Relaxed structures from a DFT study of Re on Ga's site in GaAlSb2 (P-4m2)

They can include metastable forms and reference structures, such as a clean host or a free molecule. Learned potentials proposed many of the starting structures, and made any amorphous part.

A periodic cell (Al12Ga11ReSb24, charge -3, net moment 1 μB), relaxed in DD-RSH-CAM with forces of up to 0.19 eV/Å left:
48
Lattice="-4.3383 -8.6766 -6.1288 4.3383 -8.6766 6.1288 -8.6766 4.3383 6.1288" pbc="T T T"
Al -2.228 -10.884 -3.061
Al -6.496 -6.474 -3.073
Al -2.241 -6.48 -3.068
Sb -2.176 -13.07 -1.55
Sb -6.52 -8.664 -1.563
Sb -2.148 -8.678 -1.569
Sb -6.467 -4.3 -1.525
Sb -2.118 -4.313 -1.537
Ga -4.325 -8.677 -0.041
Ga -0.021 -8.692 0.015
Ga -8.649 -4.329 -0.011
Ga -4.289 -4.311 -0.002
Ga -0.053 -13.178 0.083
Ga 0.013 -4.22 0.087
Sb -0.035 -15.44 1.516
Sb -4.342 -10.855 1.482
Sb 0.015 -10.896 1.502
Sb -8.707 -6.508 1.539
Sb -4.36 -6.512 1.513
Sb -0.015 -6.493 1.505
Sb -4.331 -2.149 1.529
Sb -0.007 -1.955 1.511
Sb -8.715 -2.173 1.551
Al -6.502 -10.868 3.035
Al -2.169 -10.841 3.036
Al 2.15 -10.798 3.093
Al 2.129 -6.597 3.089
Al -6.535 -6.542 3.071
Al -2.191 -6.541 3.053
Al -6.518 -2.155 3.053
Al -2.14 -2.186 3.059
Sb -6.418 -13.029 4.534
Sb -6.58 -8.714 4.596
Sb -2.205 -8.698 4.587
Sb -2.203 -4.377 4.586
Sb -6.528 -4.343 4.581
Sb -6.522 0.006 4.598
Sb 2.363 -8.697 4.684
Re -8.49 -13.03 6.016
Ga 0.077 -8.716 6.009
Ga -4.385 -8.701 6.108
Ga -4.36 -4.376 6.139
Ga -0.01 -4.4 6.122
Ga -4.337 -0.009 6.129
Sb 0.011 -6.58 7.628
Sb -4.364 -6.547 7.671
Sb -4.372 -2.186 7.663
Al -2.152 -6.514 9.164

A periodic cell (Al12Ga11ReSb24, charge +4, net moment 2 μB), relaxed in DD-RSH-CAM:
48
Lattice="-4.3383 -8.6766 -6.1288 4.3383 -8.6766 6.1288 -8.6766 4.3383 6.1288" pbc="T T T"
Al -6.534 -6.541 -3.071
Sb -6.523 -4.37 -1.552
Sb -2.186 -12.967 -1.525
Sb -6.495 -8.682 -1.511
Sb -2.159 -8.676 -1.501
Sb -2.193 -4.363 -1.54
Re 0 -17.328 0.018
Ga -4.326 -8.695 -0.013
Ga -8.66 -4.357 0.011
Ga -4.357 -4.359 -0.033
Sb 0.004 -15.164 1.508
Sb -8.672 -6.532 1.532
Sb -8.675 -2.176 1.514
Sb -4.355 -2.202 1.537
Sb -0.012 -2.156 1.483
Sb -4.33 -10.849 1.578
Sb 0.014 -10.83 1.578
Sb -4.328 -6.506 1.557
Sb 0.016 -6.506 1.572
Al -6.528 -10.82 3.044
Al -10.821 -6.476 3.043
Al -6.5 -6.507 3.039
Al -6.52 -2.189 3.036
Al -2.21 -2.15 3.049
Al -2.155 -10.85 3.07
Al -2.158 -6.506 3.056
Al -10.804 -2.198 3.051
Sb -6.548 -13.021 4.609
Sb -6.482 -8.662 4.592
Sb -2.155 -8.676 4.596
Sb -6.525 -4.338 4.604
Sb -2.162 -4.309 4.595
Sb -6.504 -0.026 4.579
Sb 2.186 -8.678 4.654
Ga -4.318 -8.666 6.106
Ga -8.655 -8.603 6.069
Ga -8.661 -4.336 6.142
Ga -4.345 -4.341 6.07
Ga -0.007 -4.326 6.11
Ga -8.671 -0.054 6.064
Ga -4.343 -0.024 6.085
Ga -0.05 -8.668 6.192
Sb -4.339 -6.495 7.648
Sb -0.016 -6.476 7.688
Sb -4.344 -2.171 7.657
Al -6.47 -6.537 9.182
Al -2.199 -6.547 9.174
Al -6.476 -2.13 9.195

A periodic cell (Al12Ga11ReSb24, net moment 2 μB), relaxed in DD-RSH-CAM:
48
Lattice="-4.3383 -8.6766 -6.1288 4.3383 -8.6766 6.1288 -8.6766 4.3383 6.1288" pbc="T T T"
Al -2.19 -10.846 -3.078
Al -2.177 -6.521 -3.076
Al -6.551 -6.503 -3.02
Sb -2.164 -13.027 -1.553
Sb -6.518 -8.682 -1.52
Sb -2.164 -8.683 -1.542
Sb -6.522 -4.327 -1.514
Sb -2.173 -4.348 -1.542
Ga -0.002 -13.093 0.007
Ga -4.331 -8.676 -0.01
Ga 0 -8.69 0.002
Re -12.914 -4.336 -0.015
Ga -8.719 -4.347 -0.019
Ga -4.341 -4.345 0.006
Ga -0.006 -4.295 0.005
Sb -4.312 -10.851 1.506
Sb 0.025 -10.879 1.528
Sb -8.693 -6.514 1.523
Sb -4.34 -6.518 1.532
Sb 0.019 -6.507 1.53
Sb -8.697 -2.177 1.511
Sb -4.351 -2.177 1.534
Sb -0.068 -2.081 1.54
Sb -0.064 -15.29 1.568
Al -6.492 -10.835 3.007
Al -2.153 -10.859 3.058
Al -6.521 -6.524 3.059
Al -2.161 -6.526 3.056
Al -6.532 -2.178 3.052
Al -2.211 -2.183 3.103
Sb -6.528 -13.028 4.497
Sb -6.515 -8.704 4.579
Sb -2.132 -8.694 4.586
Sb 2.297 -8.709 4.641
Sb -2.174 -4.369 4.595
Sb -6.52 -4.349 4.578
Sb -6.522 -0.006 4.579
Ga -4.329 -8.698 6.095
Ga 0.065 -8.706 6.104
Ga -4.349 -4.362 6.115
Ga 0.008 -4.354 6.119
Ga -4.359 -0.008 6.126
Sb -4.333 -6.537 7.631
Sb 0.014 -6.534 7.631
Sb -4.341 -2.188 7.637
Al -2.156 -6.547 9.138
Al -6.473 -6.533 9.183
Al -6.481 -2.189 9.197

A periodic cell (Al12Ga11ReSb24), relaxed in DD-RSH-CAM with forces of up to 0.16 eV/Å left:
48
Lattice="-4.3383 -8.6766 -6.1288 4.3383 -8.6766 6.1288 -8.6766 4.3383 6.1288" pbc="T T T"
Re -4.326 -8.687 -6.104
Al -6.51 -6.523 -3.072
Sb -2.168 -13.027 -1.548
Sb -6.514 -8.682 -1.537
Sb -2.168 -8.685 -1.535
Sb -6.52 -4.356 -1.542
Sb -2.184 -4.354 -1.547
Ga -4.34 -8.685 -0.001
Ga 0.004 -8.69 0.004
Ga -8.702 -4.357 -0.011
Ga -4.351 -4.35 0.003
Sb 0.002 -15.25 1.492
Sb -4.331 -10.861 1.531
Sb 0.022 -10.87 1.534
Sb -8.681 -6.523 1.525
Sb -4.332 -6.52 1.533
Sb 0.018 -6.515 1.537
Sb -8.677 -2.182 1.512
Sb -4.34 -2.176 1.526
Sb -0.002 -2.133 1.49
Al -10.841 -2.185 3.048
Al -6.517 -2.183 3.048
Al -6.512 -10.867 3.052
Al -2.156 -10.869 3.056
Al -10.848 -6.511 3.055
Al -6.512 -6.517 3.053
Al -2.158 -6.52 3.06
Al -2.174 -2.172 3.06
Sb -6.592 -13.029 4.631
Sb -6.499 -8.693 4.564
Sb -2.148 -8.698 4.575
Sb 2.256 -8.695 4.645
Sb -6.516 -4.349 4.577
Sb -2.164 -4.348 4.58
Sb -6.518 -0.015 4.569
Ga -8.665 -8.7 6.103
Ga -4.326 -8.697 6.102
Ga 0.02 -8.685 6.128
Ga -4.342 -4.35 6.108
Ga 0.004 -4.348 6.123
Ga -8.684 -0.007 6.106
Ga -4.355 -0.009 6.118
Sb -4.337 -6.526 7.63
Sb -4.339 -2.181 7.639
Sb -0.008 -6.51 7.662
Al -6.482 -6.527 9.19
Al -2.186 -6.518 9.184
Al -6.484 -2.183 9.194

A periodic cell (Al12Ga11ReSb24, charge -1, net moment 3 μB), relaxed in DD-RSH-CAM:
48
Lattice="-4.3383 -8.6766 -6.1288 4.3383 -8.6766 6.1288 -8.6766 4.3383 6.1288" pbc="T T T"
Al -6.503 -6.512 -3.055
Al -2.16 -10.869 -3.042
Al -2.158 -6.503 -3.048
Sb -2.156 -13.056 -1.542
Sb -6.515 -8.682 -1.53
Sb -2.15 -8.683 -1.54
Sb -6.48 -4.335 -1.535
Sb -2.132 -4.319 -1.54
Ga -0.017 -13.156 0.046
Ga -4.327 -8.681 -0.015
Ga -0.001 -8.689 0.009
Ga -8.668 -4.346 -0.034
Ga -4.307 -4.337 -0.009
Ga 0.012 -4.231 0.042
Sb -4.329 -10.856 1.507
Sb 0.003 -10.9 1.493
Sb -8.682 -6.511 1.525
Sb -4.343 -6.514 1.524
Sb -0.007 -6.482 1.492
Sb -8.681 -2.182 1.52
Sb -4.331 -2.172 1.527
Sb 0.008 -15.365 1.577
Sb 0.019 -2.023 1.571
Al -6.495 -10.871 3.042
Al -2.158 -10.858 3.049
Al 2.144 -6.528 3.042
Al -6.518 -6.531 3.064
Al -2.167 -6.525 3.051
Al -6.51 -2.169 3.056
Al -2.16 -2.175 3.072
Sb -6.492 -13.029 4.572
Sb -6.546 -8.71 4.584
Sb -2.199 -8.693 4.582
Sb 2.149 -8.692 4.56
Sb -2.179 -4.361 4.584
Sb -6.515 -4.348 4.58
Sb -6.513 0 4.589
Ga -4.37 -8.694 6.111
Ga -0.005 -8.699 6.083
Ga -4.345 -4.361 6.124
Ga 0.005 -4.363 6.114
Ga -4.346 -0.013 6.135
Sb 0.014 -6.539 7.638
Sb -4.335 -6.531 7.656
Sb -4.346 -2.191 7.657
Al -6.519 -6.516 9.167
Al -2.146 -6.514 9.172
Re -4.347 -4.352 12.168

A periodic cell (Al12Ga11ReSb24, charge +1, net moment 3 μB), relaxed in DD-RSH-CAM:
48
Lattice="-4.3383 -8.6766 -6.1288 4.3383 -8.6766 6.1288 -8.6766 4.3383 6.1288" pbc="T T T"
Al -6.525 -6.531 -3.097
Sb -2.197 -12.998 -1.563
Sb -2.173 -8.679 -1.55
Sb -6.436 -4.351 -1.583
Sb -2.154 -4.346 -1.581
Sb -6.495 -8.681 -1.549
Ga -8.651 -8.696 0.009
Ga -4.335 -8.679 -0.009
Ga -8.534 -4.355 0.018
Ga -4.3 -4.351 -0.022
Sb -0.015 -15.198 1.464
Sb -4.342 -10.849 1.528
Sb 0.01 -10.835 1.544
Sb -8.644 -6.526 1.528
Sb -4.33 -6.51 1.511
Sb 0.021 -6.514 1.539
Sb -8.652 -2.171 1.518
Sb -4.347 -2.186 1.509
Sb 0 -2.157 1.454
Al -10.834 -6.485 3.018
Al -2.169 -6.496 3.045
Al -10.835 -2.196 3.014
Al -2.178 -2.151 3.029
Al -6.501 -10.857 3.081
Al -2.173 -10.843 3.053
Al -6.483 -6.509 3.063
Al -6.497 -2.185 3.063
Sb -6.497 -8.68 4.585
Sb -2.225 -8.667 4.566
Sb -6.499 -4.345 4.591
Sb -2.172 -4.324 4.559
Sb -6.463 -0.01 4.578
Sb -6.404 -13.018 4.683
Sb 2.088 -8.67 4.707
Ga -4.355 -8.668 6.143
Ga -8.687 -8.633 6.06
Ga -8.672 -4.337 6.105
Ga -4.327 -4.337 6.117
Ga -0.02 -4.322 6.112
Ga -8.65 -0.041 6.052
Ga -0.129 -8.676 6.16
Sb -4.328 -6.492 7.669
Sb -0.028 -6.484 7.651
Sb -4.326 -2.191 7.673
Al -6.487 -6.489 9.203
Al -2.174 -6.501 9.214
Al -6.486 -2.172 9.209
Re -4.316 -4.333 12.183
